sodium lithium magnesium fluoride NaLiMg2F6 (Amm2, orthorhombic), under biaxial strain of +2% in the (100) plane | PBEsol+D3 | calculated smallest direct gap: 6.625 eV
Mg4TeSe3 (P-43m, cubic) | PET-OMAD-S (machine-learned potential) | lowest optical phonon at the zone centre (negative if imaginary): 55.11 cm⁻¹
lithium manganese nitride Li2MnN2 (P-3m1, trigonal) | LAK | largest spin moment on one atom: 3.098 μB
Zn4SeTe3 (R3m, rhombohedral), +0.75% uniaxial deformation along [0001] | PET-MAD-S 1.6 (machine-learned potential) | volume: 27.2 Å³ per atom